DFT results

SrSiO₃(0 1 0) surface (#33), 11.3 Å thick film by HSE06 => theoretical lowest direct band-gap energy E_dir 5.311 eV
LiRb₂As(0 1 0) surface (#63), 20.5 Å thick film by HSE06 (remark: doubtful: the run may have ended in a false, metastable or unconverged electronic or spin state) => theoretical lowest direct band-gap energy E_dir 0.837 eV
MoSnIn₂O₈(0 1 0) surface (#65), 10.4 Å thick film by HSE06 => theoretical lowest direct band-gap energy E_dir 2.335 eV
ZnCd₂MgS₄(112̄0) surface (#160), 8.0 Å thick film by HSE06 => theoretical lowest direct band-gap energy E_dir 3.164 eV
Ca3Al2O6 (I4/mmm), (101) surface, 7.2 Å film by PBEsol => theoretical lowest direct band-gap energy E_dir 3.407 eV
Ag₂Cs₃Cl₃Br₂ (#139) by HISS => theoretical lowest direct band-gap energy E_dir 4.515 eV, m_h* (harmonic average over directions) 0.862 m0
Ga₂InB₂Sb₅ (#160) by HSE06 (remark: doubtful) => theoretical lowest direct band-gap energy E_dir 0.281 eV
Fr2SnI4, (100) film, about 9 Å thick (on the ordered crystal's own axes) by HSE06 => theoretical lowest direct band-gap energy E_dir 1.692 eV
Cd₃BeTe₄(1 0 0) surface (#121), 9.4 Å thick film by PBEsol => theoretical lowest direct band-gap energy E_dir 0.746 eV
CsBr₃ (#62) by HISS => theoretical lowest direct band-gap energy E_dir 4.099 eV
Pb4SnSe2Te3 (Imm2), (010) surface, 12.6 Å film by r2SCAN => theoretical lowest direct band-gap energy E_dir 1.210 eV
Ga₃N₂P (#157) by PBEsol (remark: doubtful: the gap is so narrow that the bands may be crossed or inverted) => theoretical lowest direct band-gap energy E_dir 0.114 eV